Calculated properties

At the r2SCAN+rVV10 level, tetragonal Ga2AsP(100) [zincblende (110)] on a monoclinic Sr2B2O5(100) substrate, coincidence cell 3 shows a work of separation of 0.705 J/m², a shortest distance across of 1.87 Å and an interface dipole of 1.41 eV.

At the r2SCAN+rVV10 level, P63/mmc CrSb(10-11) on Im-3m W(100) shows a work of separation of 3.76 J/m², a shortest distance across of 2.47 Å and a contact potential of -0.998 eV.

According to r2SCAN+rVV10, R-3m Al4C3(0001) on F-43m BP(110), fit 3 has a work of separation of 0.534 J/m², a shortest distance across of 2.68 Å and an interface dipole of -0.976 eV.

At the r2SCAN+rVV10 level, tetragonal Bi2O2Te(112) on a trigonal BaMg2As2(10-11) substrate shows a work of separation of 0.745 J/m², a shortest distance across of 1.96 Å and an interface dipole of 0.577 eV.

At the r2SCAN+rVV10 level, I4/mcm BaTe2(101) on C2/c SrSiO3(11-1) shows a work of separation of 1.08 J/m², a shortest distance across of 2.57 Å and an interface dipole of -0.164 eV.

At the r2SCAN+rVV10 level, cubic Ag(100) on a monoclinic Cu2SiSe3(010) substrate (remark: this method failed a lab check: work of separation) shows a work of separation of 1.07 J/m².

According to r2SCAN+rVV10, LiNbO3(11−20) (lithium niobate type) with a Zn(0001) overlayer (remark: this method failed a lab check: a work of adhesion's change between two substrates) has a work of separation of 0.510 J/m², a work of adhesion (at most twice the metal's surface energy) of 0.506 J/m² and a contact angle of 97.1 degrees.

According to r2SCAN+rVV10, cubic RbBr(110) on a cubic MgAl2O4(110) substrate has a work of separation of 0.494 J/m², a shortest distance across of 2.56 Å and an interface dipole of -1.14 eV.

At the r2SCAN+rVV10 level, orthorhombic RuAs2(010) on a hexagonal BeO(10-10) substrate shows a work of separation of 0.368 J/m², a shortest distance across of 2.67 Å and an interface dipole of -0.00703 eV.

According to r2SCAN+rVV10, Fm-3m Au(100) on Pmmn RuB2(001), fit 2 has a work of separation of 2.96 J/m², a shortest distance across of 2.25 Å and a contact potential of 1.59 eV.

At the r2SCAN+rVV10 level, tetragonal KN3(101) on a TiO2(100) (P42/mnm) substrate shows a work of separation of 0.614 J/m², a shortest distance across of 2.10 Å and an interface dipole of -0.964 eV.

According to r2SCAN+rVV10, tetragonal In(001) on a cubic HgPo(100) substrate has a work of separation of 0.889 J/m², a shortest distance across of 3.05 Å and a contact potential of -0.785 eV.

According to r2SCAN+rVV10, tetragonal BaSrTi2O6(100) [perovskite (110)] on a tetragonal SnO2(100) substrate has a work of separation of 1.86 J/m², a shortest distance across of 2.02 Å and an interface dipole of -1.86 eV.

At the r2SCAN+rVV10 level, cubic Li(100) on a cubic CoSi(100) substrate shows a work of separation of 2.13 J/m², a shortest distance across of 2.37 Å and a contact potential of -1.55 eV.

At the r2SCAN+rVV10 level, Fm-3m Ar(100) on Fm-3m MgS(100), fit 2 shows a work of separation of 0.128 J/m², a shortest distance across of 3.28 Å and an interface dipole of -0.443 eV.

At the r2SCAN+rVV10 level, hexagonal Ti(0001) on an orthorhombic MgNb2O6(100) substrate (remark: this method failed a lab check: work of separation) shows a work of separation of 4.84 J/m².

According to r2SCAN+rVV10, R-3m GeSb2Te4(0001) on Fd-3m Si(110), fit 3 has a work of separation of 0.931 J/m², a shortest distance across of 2.59 Å and an interface dipole of -0.0938 eV.

At the r2SCAN+rVV10 level, Sn-ended SrSnO3(010) (orthorhombic perovskite type) with an Ag(111) overlayer (remark: this method failed a lab check: a work of adhesion's change between two substrates) shows a work of separation of 1.25 J/m², a work of adhesion (at most twice the metal's surface energy) of 1.25 J/m² and a contact angle of 89.5 degrees.

According to r2SCAN+rVV10, tetragonal GeO2(100) on a TiO2(110) (P42/mnm) substrate, coincidence cell 3 has a work of separation of 0.399 J/m², a shortest distance across of 2.02 Å and an interface dipole of 0.727 eV.

According to r2SCAN+rVV10, hexagonal TaS2(0001) on an orthorhombic Ta3I7(001) substrate (remark: this method failed a lab check: work of separation) has a work of separation of 0.179 J/m².

At the r2SCAN+rVV10 level, tetragonal SnO2(100) on a tetragonal Ca4Sb2O(001) substrate, coincidence cell 2 shows a work of separation of 1.34 J/m², a shortest distance across of 2.15 Å and an interface dipole of 2.28 eV.

At the r2SCAN+rVV10 level, cubic ZrO2(111) on a cubic Na2Se(111) substrate shows a work of separation of 0.309 J/m², a shortest distance across of 2.45 Å and an interface dipole of 0.347 eV.

At the r2SCAN+rVV10 level, tetragonal Ba4As2O(110) on a monoclinic Ba2Bi2O5(10-1) substrate shows a work of separation of 0.900 J/m², a shortest distance across of 2.56 Å and an interface dipole of 0.0965 eV.

At the r2SCAN+rVV10 level, Fm-3m CaF2(110) on P212121 Ag2GeO3(001) shows a work of separation of 0.850 J/m², a shortest distance across of 2.22 Å and an interface dipole of -1.20 eV.

According to r2SCAN+rVV10, orthorhombic Ti6Ge5(010) on a cubic YMg(110) substrate has a work of separation of 2.52 J/m², a shortest distance across of 2.77 Å and a contact potential of 0.224 eV.

At the r2SCAN+rVV10 level, tetragonal Ag2ZnSnS4(103) on a tetragonal CuInS2(103) substrate shows a work of separation of 1.43 J/m², a shortest distance across of 2.36 Å and an interface dipole of -0.515 eV.

According to r2SCAN+rVV10, cubic LiZn(100) on an orthorhombic Pd3B(110) substrate has a work of separation of 2.98 J/m², a shortest distance across of 2.31 Å and a contact potential of -1.35 eV.

According to r2SCAN+rVV10, trigonal La2O3(0001) on a cubic Ag2O(100) substrate has a work of separation of 1.00 J/m², a shortest distance across of 2.13 Å and an interface dipole of 0.181 eV.

According to r2SCAN+rVV10, orthorhombic KAs(001) on a tetragonal CuGaS2(110) substrate has a work of separation of 0.326 J/m², a shortest distance across of 3.03 Å and an interface dipole of -2.18 eV.

At the r2SCAN+rVV10 level, cubic SrHg(110) on a cubic InSb(110) substrate (remark: this method failed a lab check: work of separation) shows a work of separation of 1.12 J/m².

According to r2SCAN+rVV10, tetragonal Ba2ZrS4(110) on a tetragonal CuInS2(101) substrate has a work of separation of 0.785 J/m², a shortest distance across of 2.48 Å and an interface dipole of -0.268 eV.

At the r2SCAN+rVV10 level, cubic NdB6(111) on a cubic Cu(111) substrate shows a work of separation of 2.24 J/m², a shortest distance across of 2.05 Å and a contact potential of -0.806 eV.